HSE06-D3(BJ)//r²SCAN+rVV10 run on bare wurtzite ZnO(10-10), reaction MeOH → OMe* + H* (dissociative adsorption), 1.34 nm² cell (remark: not checked against measurements) finished: adsorption energy of the reactant before it reacts (negative values mean binding) = -1.35 eV, energy of the product relative to the separated reactants = -0.96 eV, reaction energy at the most stable site found, from separated reactants to product = -1.21 eV
HSE06 run on a-Al₂O₃ on a-InGaZnO₄, Zn atom (bonded to 3 O at 1.85 to 1.99 Å; 3.9 Å from the defect's centre; 0.4 Å into the amorphous InGaZnO4 from the interface) at N on O's site with added H (charge +6; 3.7 Å into the amorphous InGaZnO4 from the interface) in a stack (remark: one small model of the interface; includes a wider rearrangement of the stack; an unsure alignment; atoms move off their sites) finished: zinc partial atomic charge (IAO scheme, ground state) = 1.53 e
r2SCAN run on GaN (wurtzite), Nd content 25% of cation sites, zero stress, single Ga₃₆Nd₁₂N₄₈ SQS, lowest-energy unconstrained switching path found, 48 f.u. reversed (remark: not checked against measurements; the saddle is unconfirmed) finished: polarization switching barrier = 66.0 meV per formula unit
B2GP-PLYP-D3(BJ)//ωB97X-D3(BJ) run on Sc–CHMe2 bond dissociation in gas-phase Sc(CHMe2)Cl₂, giving ScCl₂ + CHMe2 (remark: not checked against measurements) finished: bond dissociation energy at 0 K = 2.84 eV
r2SCAN run on amorphous In-Zn oxide (In:Zn = 1:1), H on metal at an O vacancy holding two H (charge 0) (remark: such values missed their lab check, which had only other elements; a learned potential made the glass; some sites aren't minima in HSE06; some sites include a lasting rearrangement of the glass) finished: magnitude of the ²H NQCC C_Q, 14-site average = 0.057 MHz, smallest ²H NMR quadrupolar coupling magnitude C_Q in a set of 14 sites = 0.037 MHz, largest absolute ²H quadrupole coupling constant C_Q among 14 sites = 0.091 MHz, 1σ variation over 14 sites in the unsigned ²H NMR quadrupolar coupling C_Q = 0.014 MHz, ²H quadrupole coupling constant magnitude C_Q averaged over the 5 sites where the ²H bonds to 2 In = 0.063 MHz, ²H quadrupole coupling constant magnitude C_Q averaged over the 3 sites where the ²H bonds to 3 In = 0.049 MHz
r²SCAN on HSE06 geometries run on baddeleyite (ZrO₂), Y–Y complex (Y_Zr–Y_Zr), charge -1, spin 1/2, about C1 symmetry, nucleus: O with 3 Zr at 2.06 to 2.17 Å, 2.69 Å from the atom with the most spin (remark: this charge is never the stable one; in a test radical the isotropic part was over 25% off the all-electron value) finished: a_iso(¹⁷O) = -18.3 MHz, ¹⁷O anisotropic HFCC A_aniso (A∥ = A_iso + 2A_aniso) = -16.2 MHz
HISS run on interstitial H in amorphous In-Ga-Zn oxide (In:Ga:Zn = 2:1:1), 171-atom sample no. 7 (remark: a learned potential made the glass; the activation energy is too high, to judge by measurements) finished: long-range migration barrier from the lowest-energy site, charge state +1 = 1.15 eV
r2SCAN run on amorphous In-Zn oxide (In:Zn = 1:2), Zn atom (neighbours O at 1.94, 1.95, 2.01, 2.35 and 2.41 Å; nearest metal Zn at 3.00 Å; 2.47 Å from the defect) at interstitial H (charge +1; as a hydroxyl; nearest metals Zn at 2.4 Å, Zn at 2.5 Å, Zn at 2.5 Å, In at 2.6 Å and Zn at 2.6 Å) (remark: such values missed their lab check; a learned potential made the glass) finished: ⁶⁷Zn NMR quadrupolar coupling parameter C_Q = 38.9 MHz, quadrupolar asymmetry parameter η_Q = 0.27